Calculations on the (100) surface plane of FeLaSi [P4/nmm] (16.2 Å slab) with revPBE (remark: doubtful) yield a density of states within about 0.2 eV of the Fermi level of 1.124 states/eV per atom.
Calculations on Ti_Hf× (site 1 of 4) in TiHf₄C₂N₃ [Cm] (30-site supercell) with r²SCAN yield a mean outward shift of the defect site's first shell of neighbours of -0.047 Å and a largest shift of a host atom of 0.154 Å.
With GGA-PBE, we obtain for a 2D sheet of As₂S₃ (arsenious sulfide) a mean distance to the nearest neighbour of 2.288 Å, a height between the outermost atoms of 2.599 Å, a lattice constant b of 11.36 Å and a mean distance from S to its 2 nearest neighbours of 2.297 Å.
With GGA-PBE, we obtain for v_Ta× (site 1 of 2) in Ta₂ZrC₃ [Pmmn] (24-atom cell, μi = μi(pure element)) a formation energy of 5.7 eV.
Calculations on Mg2GeSiN4 [P21] with LDA yield a volume of 11 Å³ per atom.
Calculations on the (001) surface plane of CuAgMg₂As₂ [P4̄m2] (6.6 Å slab) with vdW-DF2 (remark: doubtful: it includes the strain energy of another functional's geometry) yield a surface energy of 0.4 J/m².
Calculations on the (111) surface plane of Co (cobalt metal) [Fd3̄m] (5.6 Å slab) with GGA-PBE yield a density of states within about 0.2 eV of the Fermi level of 1.367 states/eV per atom, a spin polarisation near the Fermi level of -72.73 % and a largest spin moment on one atom of 1.856 μB.
Calculations on Te_Sb in Al₂GaInSbAs₃ [Pm] (site fraction 1/4) with PET-OMAD-S (machine-learned potential) yield a substitution energy of -0.5 eV.
Calculations on In5GaAsSb5 [Cm] with PBE+D3 yield a formation energy of -0.1 eV per atom.
Calculations on v_Cd× in spinel cadmium indium oxide (28-site supercell) with LAK yield a net spin moment of the cell of 2 μB and a largest spin moment on one atom of 0.440 μB.
Calculations on Co₈Si₃Ge [Pm] with GGA-PBE yield a lattice constant a of 4.931 Å, a lattice constant b of 3.736 Å and a lattice constant c of 7.088 Å.
With GGA-PBEsol, we obtain for the (100) surface plane of BaTe₃ (barium tritelluride) [P4̄2₁m] (15.8 Å slab) a surface energy of 0.3 J/m².
With PET-OMAD-S (machine-learned potential), we obtain for HgCdSSe [P3m1] an elastic constant C44 of 11.94 GPa, a Poisson's ratio (Hill average) of 0.380, a longitudinal speed of sound in a polycrystal of 3.308 km/s, a transverse speed of sound in a polycrystal of 1.457 km/s and an elastic Debye temperature of 163.9 K.
Calculations on Nb_Ta× (site 3 of 3) in NbTa₅N₃ [Cm] (27-site supercell) with GGA-PBE yield a density of states within about 0.4 eV of the Fermi level of 0.381 states/eV per atom.
With GGA-PBE, we obtain for the (010) surface plane of NiCoFe₂ [Cm] (3.8 Å slab) a surface energy of 2.3 J/m².
Calculations on the (11-20) surface of Sn2GeSeTe2 [P3m1] (6.4 Å film) with GGA-PBEsol yield an electron affinity of 4.2 eV.
With GGA-PBEsol, we obtain for β-lithium orthophosphate a hole mass (harmonic mean over directions) of 3.134 m_e.
Calculations on the (100) surface of GdPd2P2 [I4/mmm] (8.2 Å film) with PBE+U (remark: doubtful) yield a density of states within about 0.2 eV of the Fermi level of 0.449 states/eV per atom and a spin polarisation near the Fermi level of 20.32 %.
Calculations on In₄NP₂As [R3m] with GGA-PBEsol yield a shear modulus (Hill average) of 29.59 GPa, a Young's modulus (Hill average) of 77.93 GPa, an elastic constant C11 of 112.9 GPa, an elastic constant C12 of 47.93 GPa, an elastic constant C13 of 44.85 GPa and an elastic constant C33 of 138.7 GPa.
With GGA-PBEsol, we obtain for the (11-20) surface of TiWCN [P3m1] (5.7 Å film) a density of states within about 0.2 eV of the Fermi level of 0.653 states/eV per atom.
Calculations on the (001) surface of HfTiO4 [P2/c] (7.6 Å film) with HSEsol yield a theoretical band gap of 3.8 eV. Experimentally, HfTiO4 (orthorhombic, Pbcn) has an optical gap of 3.42 eV (film, annealed, indirect allowed transition, XPS Hf:Ti 0.38:0.62, optical absorption).
With WC, we obtain for the (0001) surface plane of Tl₆TeO₆ [R3̄] (11.2 Å slab) an ionization energy of 4.3 eV.
With GGA-PBE, we obtain for the (101̄0) surface plane of TiZrN₂ [R3̄m] (3.6 Å slab) a mean distance to the nearest neighbour of 2.045 Å, a distance between the film's outermost nuclei of 4.040 Å and a shortest distance between two atoms of 1.943 Å.
Calculations on F_O in CaC2-type barium dioxide (25% F-doped) with HSE06 (remark: doubtful) yield a theoretical widest gap near the Fermi level of 2.469 eV.
Calculations on SnGeBr2I2 [P2/m] with rVV10 yield a lattice constant a of 6.674 Å, a lattice constant b of 4.289 Å and a lattice constant c of 7.470 Å.
Calculations on K₃Cs [Fm3̄m] with WC (remark: doubtful: the pseudopotential, basis or grid may have caused an error) yield a density of states within about 0.4 eV of the Fermi level of 0.721 states/eV per atom and an energy of mixing from Cs and K in the Im-3m structure of -7.077 meV/atom.
Calculations on the (11-20) surface of B3AlN4 [P3m1] (5.4 Å film) with HSE06@PBE yield a theoretical band gap of 3.7 eV.
Calculations on In₃AlP₂O₁₀ [P1] with r²SCAN+rVV10 yield a theoretical band gap of 2.9 eV.
With GGA-PBEsol, we obtain for Te_Hf× in a sheet of ZrHf₂S₄Te₂ (36-atom cell, μi = μi(pure element)) a formation energy of 4.3 eV.
Calculations on InAl₅As₅P [Cm] with GFN1-xTB (tight binding) yield a shear modulus (Hill average) of 25.26 GPa, a Young's modulus (Hill average) of 67.19 GPa, a highest zone-centre vibration of the computed cell of 430.1 cm⁻¹ and an energy of mixing from Al5InP6 and Al5InAs6 in the Cm structure of -15.46 meV/atom.
With r²SCAN, we obtain for a film with its surfaces parallel to the (001) planes of SnAuCu (film thickness ca. 13 Å, Miller indices {001} in the underlying tetragonal lattice, Sb substitution at the outermost Sn positions) a theoretical band gap of 0.0 eV.
Calculations on a neutral Ti vacancy (site 3 of 3) in Ti4GeSi7 [C2] (24-atom cell) with GGA-PBEsol yield a mean outward shift of the defect site's first shell of neighbours of -0.048 Å and a largest shift of a host atom of 0.160 Å.